Task: estimate the r2SCAN (CP2K, on a learned potential's structure, mesh ang: 40, transmission mesh ang: 260) result for the second configuration of the Cu Σ5(100) twist GB.
Answer: specific resistance 0.187 fΩ m²